AuAs (Cmcm)
functional: r2SCAN
resistivity at 300 K: 21 μΩ cm

YAuInGa4 (P4/mmm)
functional: r2SCAN
volume: 20 Å³ per atom

NbTiCN (R3m)
functional: r2SCAN
volume: 10 Å³ per atom

GeSiC2 (R3m), P = 5 GPa
functional: GFN1-xTB (tight binding)
volume: 12 Å³ per atom

BaSrAuBi (F-43m)
functional: PBEsol+D3(BJ)
formation energy: -0.9 eV per atom

Nb3Ru (Immm)
functional: LDA
density of states within about 0.2 eV of the Fermi level: 0.636 states/eV per atom
mean Fermi velocity: 5.231 10⁵ m/s

tetragonal H4NBr, -0.75% uniaxial strain parallel to [100]
functional: HSE06+D3
lattice constant c: 4.115 Å
density: 2.426 g/cm³
mean distance to the nearest neighbour: 1.253 Å
shortest distance from H to its first shell of neighbours: 1.032 Å
longest distance from H to its first shell of neighbours: 1.032 Å
mean transverse strain: 0.218 %
experiment: unstrained H4NBr (solid, Pm-3m): density 2.43 g/cm³ (298 K); unstrained H4NBr (γ, P4/nmm): c = 4.043 Å

PtAu2Zn (I-4m2)
functional: PBEsol
remark: without LO-TO splitting
highest zone-center phonon frequency: 169 cm⁻¹

MgSc2HfO6 (R-3)
functional: PET-OMAD-S+D3(BJ) (machine-learned potential)
remark: without LO-TO splitting
highest zone-center phonon frequency: 666 cm⁻¹

Cs2Li4BiSb (Pmm2)
functional: PBEsol
mean electron effective mass: 0.18 electron masses

RbCaH2F (P4/mmm), ε = +1.6% along [100], all other strain components zero
functional: r2SCAN
energy relative to the unstrained cell: 0.808 meV/atom
uniaxial stress, positive in tension: 0.877 GPa

K4Na2Li2Te3Se (Fmm2)
functional: r2SCAN
static dielectric constant: 10